Calculated properties

Neutral antisite As on the Zn sublattice in HfZnLaAs3 [P21/m] (24-atom cell, from the pure elements) was studied in MACE-MPA-0 (machine-learned potential), where its E_f equals 1.50 eV.
Within r2SCAN, a neutral Mn vacancy (next to 12 Ni) in Mn2CoNi5 [P4/mmm] (32-atom cell, from the pure elements) is found to have an E_f of 2.92 eV.
A neutral vacancy on the C sublattice (next to 3 Ti and 3 W) in Ta2WTi2C5 [R3m] (40-atom cell, from the pure elements) was studied in PBEsol, where its E_f equals 0.15 eV.
Neutral antisite P on the Cd sublattice in CdAgLaP2 [P3m1] (30-atom cell, from the pure elements) was studied in SCAN+rVV10 (remark: doubtful: it includes the strain energy of another functional's geometry), where its E_f equals 2.72 eV.
A neutral vacancy on the Hf sublattice (site 1 of 2) in Hf2Se3 [P21/m] (30-atom cell, Se-rich) was studied in HSE06 (remark: doubtful: it includes the strain energy of another functional's geometry), where its E_f equals -1.61 eV.
A neutral vacancy on the Si sublattice (site 3 of 4) in Ge2Si5C [Amm2] (32-atom cell, from the pure elements) was studied in r2SCAN, where its E_f equals 1.88 eV.
A neutral vacancy on the Se sublattice (next to 3 In and 1 Sb) in In4AgSbSe8 [R3m] (28-atom cell, from the pure elements) was studied in r2SCAN, where its E_f equals 1.29 eV.
Within TM, a neutral vacancy on the Hf sublattice (site 3 of 3) in ordered Hf1.5Zr0.5CN [R3m] (32-atom cell, from the pure elements) (remark: doubtful: it includes the strain energy of another functional's geometry) is found to have an E_f of 6.06 eV.
Within HSE06, neutral N in an interstitial position in AuPd2RhBa6 [R3] (30-atom cell, from the pure elements) (remark: doubtful: it includes the strain energy of another functional's geometry) is found to have an E_f of -0.26 eV.
A neutral H interstitial in Ga6PAs2Sb3 [P3m1] (36-atom cell, from the pure elements) was studied in r2SCAN, where its E_f equals 1.47 eV.
Within BEEF-vdW, neutral antisite Pd on the Sn sublattice in SnPdCu2 [Pmn21] (32-atom cell, from the pure elements) (remark: doubtful: it includes the strain energy of another functional's geometry) is found to have an E_f of -0.07 eV.
A neutral vacancy on the S sublattice (site 4 of 5) in ordered CdS0.625Te0.375 [Cm] (32-atom cell, from the pure elements) was studied in PBEsol, where its E_f equals 2.66 eV.
A neutral C interstitial in CsRbPtC2 [P3m1] (30-atom cell, from the pure elements) was studied in r2SCAN (remark: doubtful), where its E_f equals 2.71 eV.
Within PBEsol, neutral F in an interstitial position in double perovskite NiMnBi2O6 [P21/c] (40-atom cell, from the pure elements) is found to have an E_f of 0.46 eV.
A neutral Mg self-interstitial in Y2Mg6Ca [P-31m] (54-atom cell, from the pure elements) was studied in LDA (remark: doubtful: it includes the strain energy of another functional's geometry), where its E_f equals 0.16 eV.
Within PET-OMat-S (machine-learned potential), a neutral vacancy on the Sc sublattice (site 3 of 3) in ordered ScTe0.25Se0.75 [Pmmm] (32-atom cell, from the pure elements) is found to have an E_f of 0.08 eV.
Within PET-OMat-S (machine-learned potential), a neutral vacancy on the Cu sublattice in InCuCl4 [I-4] (30-atom cell, from the pure elements) (remark: doubtful: it relaxed to a cell whose proportions differ from the given one's by over 8%) is found to have an E_f of 0.38 eV.
A neutral Sb interstitial in In3GaSb4 [C2] (24-atom cell, from the pure elements) was studied in PET-MAD-S 1.6 (machine-learned potential) (remark: doubtful: a label or description may not fit the structure that was computed), where its E_f equals 0.84 eV.
Within r2SCAN+rVV10, neutral antisite Se on the Pb sublattice (site 2 of 2) in Pb6SSe3Te2 [C2/m] (36-atom cell, from the pure elements) (remark: doubtful) is found to have an E_f of 1.94 eV.
A neutral C vacancy in W2Cr2CN3 [P-6m2] (32-atom cell, from the pure elements) was studied in r2SCAN, where its E_f equals 0.66 eV.
Within PBEsol, neutral antisite P on the Al sublattice (next to 4 P) in ordered Ga0.5Al0.5P0.75As0.25 [P3m1] (32-atom cell, from the pure elements) is found to have an E_f of 2.56 eV.
Within PBEsol, a neutral vacancy on the Sc sublattice (site 1 of 2) in GaAuSc [P-6m2] (36-atom cell, from the pure elements) (remark: doubtful) is found to have an E_f of 2.77 eV.
Within WC, a neutral vacancy on the Ge sublattice (next to 4 Pt) in NiPt3Ti4Ge4 [Amm2] (24-atom cell, from the pure elements) (remark: doubtful: it includes the strain energy of another functional's geometry) is found to have an E_f of 3.82 eV.
Neutral antisite Sn on the Hf sublattice in SnHfO4 [P-421m] (24-atom cell, from the pure elements) was studied in AM05 (remark: doubtful: it includes the strain energy of another functional's geometry), where its E_f equals 5.33 eV.
Within SOGGA, a neutral vacancy on the Mo sublattice (site 1 of 2) in ordered MoVS1.5Te2.5 [P3m1] (36-atom cell, from the pure elements) (remark: doubtful: it includes the strain energy of another functional's geometry) is found to have an E_f of 3.76 eV.
A neutral vacancy on the Ge sublattice (site 2 of 2) in Hf2Ge [P-62m] (27-atom cell, Ge-rich) was studied in HSE06 (remark: doubtful: it includes the strain energy of another functional's geometry), where its E_f equals 4.22 eV.
Within HSE06, a neutral Cu interstitial in CsKAgSb [Ama2] (32-atom cell, from the pure elements) (remark: doubtful: it includes the strain energy of another functional's geometry) is found to have an E_f of 2.10 eV.
Neutral antisite vanadium on the Nb sublattice in VNbC [C2/m] (36-atom cell, from the pure elements) was studied in optPBE-vdW (remark: doubtful: it includes the strain energy of another functional's geometry), where its E_f equals -0.06 eV.
Within r2SCAN, a neutral Mg vacancy (site 2 of 2) in Mg2Cd4HgSe7 [R3m] (42-atom cell, from the pure elements) is found to have an E_f of 5.53 eV.
Within PBEsol, neutral Xe in an interstitial position in ScCaSb [P4/nmm] (24-atom cell, from the pure elements) is found to have an E_f of 4.85 eV.
A neutral vacancy on the S sublattice (5-fold site) in AgY3Ca3S8 [R-3m] (30-atom cell, from the pure elements) was studied in HSE06 (remark: doubtful: it includes the strain energy of another functional's geometry), where its E_f equals 3.58 eV.
A neutral Ge-on-Sn antisite in SnPtGe [F-43m] (24-atom cell, from the pure elements) was studied in MS-B86bl (remark: doubtful: it includes the strain energy of another functional's geometry), where its E_f equals 0.21 eV.